ruthenium tungsten oxide RuWO$_{5}$ [Pmma], neutral V$_{\mathrm{O}}$ defect (next to 2 Ru and 1 W), 28 atoms/cell / PBEsol / density of electronic states g(E) within roughly 0.4 eV on either side of the Fermi level: 0.287 states/eV per atom
ZrNbCo$_{4}$ intermetallic [F$\bar{4}$3m], W$_{\mathrm{Zr}}$ defect, substituted fraction x = 1/4 / HSE06 / density of electronic states g(E) within roughly 0.4 eV on either side of the Fermi level: 0.508 states/eV per atom / spin polarization near the Fermi level: 35.45 % / total magnetic moment per cell: 23.96 μB / largest atomic spin magnetic moment: 1.894 μB
WPtAu intermetallic [P4/nmm], (100) surface, slab thickness = 5.5 Å / TM / density of electronic states g(E) within roughly 0.2 eV on either side of the Fermi level: 0.633 states/eV per atom
wurtzite InAs, Si$_{\mathrm{As}}$ defect, 6.25% Si substitution / r2SCAN (remark: doubtful) / total magnetic moment per cell: 0.250 μB / largest atomic spin magnetic moment: 0.037 μB
Ir$_{5}$RhAl$_{6}$ intermetallic [Cmmm], (010) surface, slab thickness = 19.0 Å / HSE06 (remark: doubtful: it includes the strain energy of another functional's geometry) / γ$_{surf}$: 2.02 J/m^2
Sr$_{2}$Cu$_{4}$Ga$_{3}$Sn intermetallic [P$\bar{4}$m2] / r2SCAN+SOC (remark: doubtful: it includes the strain energy of another functional's geometry) / formation energy from the elements: -0.32 eV/atom
(001) scheelite-type VScO$_{4}$ surface, slab thickness = 13.2 Å / PBEsol / γ$_{surf}$: 0.63 J/m^2
W$_{3}$Mo$_{2}$Ni intermetallic [Amm2], (010) surface, slab thickness = 9.7 Å / PBEsol / E$_{vac}$ − E$_{F}$: 4.29 eV
TiTaWAl intermetallic [P4mm], (110) surface, slab thickness = 9.2 Å / r2SCAN+SOC / computed energy gap: 0.00 eV
Sc$_{2}$SbBi [Pbcm] / optB88-vdW (remark: doubtful: it includes the strain energy of another functional's geometry) / formation energy from the elements: -0.88 eV/atom
MgAu$_{6}$Zn$_{5}$ intermetallic [Immm], (001) surface, slab thickness = 19.7 Å / PBEsol / γ$_{surf}$: 1.04 J/m^2
alpha-MoO$_{3}$ [Pnma], Fe$_{\mathrm{Mo}}$ defect, 25% Fe substitution / r2SCAN+rVV10 / total magnetic moment per cell: 2 μB / largest atomic spin magnetic moment: 1.379 μB